formula; symmetry; method; result
Sr2CaPdPt8; R-3m, No. 166; DFT-r2SCAN; volume 19.0 Å3/atom
La3Cu4Ga7; C2/m; DFT-r2SCAN; ρλ product along the least favorable axis 29.3 ×10⁻¹⁶ Ω m²
GeNb(PO4)3; R3c; DFT-r2SCAN; "average Bader volume of Ge 5.7 Å3; average Bader volume of Nb 8.8 Å3; average Bader volume of P 2.7 Å3; average Bader volume of O 15.9 Å3"
Sr2AlZrS5; Cmc21, No. 36; DFT-r2SCAN; volume 22.9 Å3/atom
NbS3 (niobium trisulphide); P21/m, No. 11; r²SCAN+rVV10; volume 18.2 Å3/atom
Ho2FeGa8; P4/mmm, No. 123; DFT-r2SCAN; "C11 159 GPa; C12 30.7 GPa; C13 47.1 GPa; C33 159 GPa; C44 50.5 GPa; C66 47.5 GPa"
V6WCr2; P-1, No. 2; DFT-r2SCAN; "V 3d partial density of states at the Fermi level per eV per V atom 1.03; W 5d partial density of states at the Fermi level per eV per W atom 0.45; Cr 3d partial density of states at the Fermi level per eV per Cr atom 0.59"
MnInTiS3; Cmcm, No. 63; DFT-r2SCAN; maximum spin moment within an atomic sphere 3.78 Bohr magnetons
TlAcO3; P21/m; DFT-r2SCAN; volume 19.5 Å3/atom
AuCu3-type YTl3; -; DFT-r2SCAN; E_form -0.30 eV per atom
VCr3; Fm-3m, No. 225; DFT-r2SCAN; DOS(E_F) 0.61 per eV per atom
Na2Mn2Si2O7; P21/c, No. 14; r²SCAN+U; "d_NN(Si–O) 1.61 Å; d_NN(Mn–O) 2.02 Å; d_NN(Na–O) 2.28 Å"
Cu4Au3In; Pmma; DFT-r2SCAN; "average Bader volume of Cu 11.8 Å3; average Bader volume of Au 18.8 Å3; average Bader volume of In 15.9 Å3"
LaPd2In2; P21/m; DFT-r2SCAN; "ε″ (interband, 3 eV) 8.4; ε″ (interband, 5 eV) 6.8"
Ba6Cu2Sn7; C2/m, No. 12; DFT-r2SCAN; E_form -0.61 eV per atom
Ca3Au5; P-62m, No. 189; DFT-r2SCAN; "absorption cross section per unit volume of a small sphere in water from 400 to 700 nm 28 μm²/μm³; absorption cross section per unit volume of a small sphere in water from 700 to 1350 nm 9.0 μm²/μm³"
K5Tl(CO3)Se3; P-1; DFT-HSE06; calculated band gap 2.52 eV
Ba2Sr5Ca6; Pbam, No. 55; DFT-r2SCAN; "smallest calcium–calcium separation d_min 3.71 Å; d_NN(Sr–Ca) 3.76 Å; d_NN(Ba–Ca) 4.07 Å"
ZnNiF4; C2/c; r²SCAN+U; "hole effective mass at 2° from the a axis 6.2 m0; hole effective mass at 2° from the normal to the ab plane 9.0 m0"
Cs3ScTa2O8; P-3m1, No. 164; DFT-r2SCAN; "energy above the convex hull 59 meV/atom; crystal binding energy relative to isolated atoms 6.06 eV per atom; density 5.67 g cm⁻³; E_form (SOC) -2.867 eV per atom"
K4HgP2; R-3m, No. 166; r²SCAN+rVV10 shifted to the HSE06 gap; "n_⊥c (λ = 589 nm) 2.25; RI at 589 nm (along c) 3.51"
Pr2Cr3Co14; R-3m, No. 166; DFT-r2SCAN; "ω_p 1.91 eV; RMS Fermi velocity 1.32 ×10⁵ m/s; product of resistivity and mean free path 22.1 ×10⁻¹⁶ Ω m²; minimum plasma frequency 1.87 eV; largest intraband plasma frequency 1.99 eV; resistivity × MFP along the best axis 20.0 ×10⁻¹⁶ Ω m²"
Sc6Fe2Te; Immm, No. 71; DFT-r2SCAN; net magnetic moment μ 0.13 μ_B/atom
Cs2TlCrBr6; Fm-3m, No. 225; r²SCAN+U+rVV10; energy separation to the next valence band of the same spin 0.33 eV